First-principles data

r2SCAN-D4//ωB97X-D3(BJ) run on gas-phase abstraction by NH2 from Rh(N,N'-dimethylacetamidinate)(CO)2, giving Rh(CH3NC(CH2)NCH3)(CO)2 + NH3, Me-amd: N,N'-dimethylacetamidinate (remark: the same calculation in ωB97M-V missed its lab check on activation energies) finished: activation enthalpy at 298 K relative to the separated reactants on the doublet surface = 3.4 kJ/mol
HSE06 (relaxed in HSE06) + transition-state theory with r2SCAN prefactors run on interstitial hydrogen in amorphous indium silicon oxide (In:Si = 14:1), sample mean (remark: a learned potential made the glass; the activation energy is too high, to judge by measurements on In-Ga-Zn oxides) finished: activation energy of the defect diffusion coefficient, charge +1, 100–400 °C = 1.21 eV
HSE06 on r2SCAN geometries run on amorphous In-Ga-Zn oxide (In:Ga:Zn = 4:1:1), Ga atom (bonded to 4 O; 3.99 Å from the defect) at an O vacancy holding two H (charge +2; as one H on metal and a hydroxyl; the missing O was bonded to 4 In; nearest metals In at 2.1 Å, In at 2.3 Å, In at 2.5 Å, In at 2.6 Å and Ga at 3.3 Å) (remark: such values missed their lab check; a learned potential made the glass) finished: ⁷¹Ga C_Q = -7.2 MHz
r2SCAN+rVV10 run on fluorine-terminated m-HfO2(-111) with a F surface density of 18.3 nm⁻², reaction Hf(PEt3)* + PEt3(g) → Hf(PEt3)2* at a top Hf atom (originally bonded to 6 F; already out on the surface, 6.3 Å from its lattice site), reconstructed surface, 1.31 nm² cell (remark: not checked against measurements; crowded by its periodic images; the surface has many rebuilt forms, and lower ones may exist; the surface is metastable, as it has a lower form) finished: ΔE_uptake of the ligand = -1.59 eV
DD-PBE0 on HSE06 geometries run on beta-Ga2O3 (C2/m), Re dopant on a Ga site (ReGa), charge +2, spin 1, on the Ga site with 6 O at a mean 2.00 Å, about C1 symmetry, nucleus: Ga with 6 O at 1.90 to 2.19 Å, 3.18 Å from the atom with the most spin finished: CQ(⁶⁹Ga) = 13.6 MHz, site spin magnetisation (Voronoi-cell integration) = 0.008 electrons
transition-state theory on RPBE with r2SCAN+rVV10's prefactor run on a single W adatom on Mo(211) (remark: the same calculation in r2SCAN+rVV10 missed its lab check on barriers; the adatom is metastable, as it's lower once it enters or rearranges the surface) finished: hop frequency per pathway in the second easiest direction at 25 °C = 5.8e-30 s⁻¹, hop frequency per pathway in the second easiest direction at 100 °C = 1.2e-21 s⁻¹, hop frequency per pathway in the second easiest direction at 250 °C = 3.8e-12 s⁻¹, hop frequency per pathway in the second easiest direction at 400 °C = 7e-07 s⁻¹
optB86b-vdW on r2SCAN geometries run on Mo1 P1 (P-6m2), Pt diffusing by the vacancy mechanism, occupying the P lattice site, associated with a missing P atom (remark: not checked against measurements) finished: solute–vacancy binding enthalpy at 0 K (positive when the pair is bound) = 0.15 eV
PBEsol with a finer k-mesh on r2SCAN+rVV10 geometries run on a shorted capacitor of polar (Pca21) Hf0.5Zr0.5O2 (001) on Ti-ended TiN(111) and under Mo(110), 8 cation planes thick, ordered alloy, rock-salt TiN and bcc Mo strained to fit the film, abrupt single-domain model, polarization counted from cubic fluorite (remark: not checked against measurements) finished: Eup − E_down per unit area = -0.48 J m⁻²
PBEsol on r2SCAN+rVV10 geometries run on short-circuited Mo(110)/wurtzite Al0.67Sc0.33N(0001)/Mo(110) capacitor, 8 cation planes thick, ordered alloy with zigzag chains of the rarer cation, bcc Mo strained to fit the film, abrupt single-domain model, with 1/3 H added for each outermost cation at its top interface, at the bottom electrode (remark: the same calculation in r2SCAN+rVV10 missed its lab check; includes any change in the interface's bonding) finished: ferroelectric modulation of the electron barrier height (polarisation away from minus towards the electrode) = -0.30 eV
HISS run on Hf on Ga's site with added H near the interface of amorphous Al2O3 on β-Ga2O3(-201), β-Ga2O3, 2.3 Å from interface 1 (remark: one site in one model; shallow levels aren't counted; its depth differs with its charge) finished: stable charge across the gap of β-Ga2O3 = 2 e
DD-RSH-CAM run on orthorhombic YF3 (Pnma), P in an interstitial position (P_i) (remark: a lower state may be missing; an unsure finite-size correction; the host's gap may be too wide; this method missed its lab check) finished: transition level ε(5+/3+) measured from the VBM = 6.53 eV, transition level ε(5+/3+) measured down from the CBM = 6.99 eV
HISS run on V_As near the HfO2/GaAs(110) interface, 0.9 Å into the GaAs from interface 1, the upper (110) face of GaAs against HfO2, at a site bonded to 3 Ga + 1 Hf, Fermi level at the VBM of GaAs, against grey As (remark: one site in one model; includes a wider rearrangement of the stack; not converged with the cell's size; not checked against measurements) finished: defect formation energy in charge state +1 = 1.43 eV, defect formation energy in charge state 0 = 2.42 eV, defect formation energy in charge state -1 = 3.20 eV